## Al4PAsSb2 [Cm], uniaxial strain ∥ [001]: +3%
HSE06 results
volume per atom: 25.6 Å³/atom

## Ga2Al2B3As7 [R3m], -1.5% biaxial strain in the (0001) plane
r²SCAN results
volume per atom: 18.4 Å³/atom

## Pb2SnPd9 [P-3m1]
r²SCAN results
volume per atom: 16.7 Å³/atom

## NiLuLiSi [F-43m]
HSE06 results
volume per atom: 14.3 Å³/atom